DFT results

InB₇N₈ [Cmm2, orthorhombic] was studied in GFN1-xTB (tight binding) (remark: doubtful: it relaxed to a cell whose proportions differ from the given one's by over 8%), where its lowest zone-centre optic mode frequency (negative when imaginary) equals -345.9 cm^-1.
ordered Sn₀.₂₅Ge₀.₃₇₅Si₀.₃₇₅ [P3m1, trigonal] (at 2 GPa) was studied in GFN1-xTB (tight binding), where its lowest zone-centre optic mode frequency (negative when imaginary) equals 22.74 cm^-1.
Within PBEsol, cotunnite-type ZrO₂ [Pnma, orthorhombic] is found to have a lowest zone-centre optic mode frequency (negative when imaginary) of 112.7 cm^-1, an orientationally averaged electronic relative permittivity εr,∞ of 6.279 and a polarization-averaged long-wavelength refractive index of 2.506. When ZrO2 (phase not stated) is measured, the electronic permittivity is 4.8 (refractive index squared) and the refractive index is 2.19 (average index).
FePdB₂ [Imma, orthorhombic] was studied in PET-OMat-S (machine-learned potential), where its lowest zone-centre optic mode frequency (negative when imaginary) equals 94.91 cm^-1.
ordered Rb₀.₅Cs₀.₅MgF₃ [P4/mmm, tetragonal] was studied in PET-MAD-S 1.6 (machine-learned potential), where its lowest zone-centre optic mode frequency (negative when imaginary) equals 95.18 cm^-1.
Within PBEsol, MgHgZnO3 [P3m1] is found to have a lowest zone-centre optic mode frequency (negative when imaginary) of 26.38 cm^-1.
Within PBEsol, ordered Ge₀.₇₅Si₀.₂₅ [P-6m2, hexagonal] (-3% uniaxial strain along [0001]) is found to have a lowest zone-centre optic mode frequency (negative when imaginary) of 46.76 cm^-1.
C15 NaAu₂ (-1.5% biaxial strain in the (001) plane) was studied in PET-MAD-S 1.6 (machine-learned potential), where its lowest zone-centre optic mode frequency (negative when imaginary) equals 62.94 cm^-1.
Within GFN1-xTB (tight binding), ordered Sn₀.₅Ge₀.₅ [P6₃mc, hexagonal] (+0.8% uniaxial strain along [11-20]) is found to have a lowest zone-centre optic mode frequency (negative when imaginary) of 27.46 cm^-1.
wurtzite BeO (+3% uniaxial strain along [0001]) was studied in PBEsol, where its lowest zone-centre optic mode frequency (negative when imaginary) equals 315.4 cm^-1 and its orientationally averaged electronic relative permittivity εr,∞ equals 3.136. In the lab, unstrained BeO (P63mc) shows an electronic permittivity of 2.95 (square of refractive index).
Within PBE, SrPbHf₂O₆ [P4/mmm, tetragonal] is found to have a lowest zone-centre optic mode frequency (negative when imaginary) of -87.58 cm^-1.
La₂O₂Se [P-3m1, trigonal] was studied in PBEsol, where its lowest zone-centre optic mode frequency (negative when imaginary) equals 104.9 cm^-1.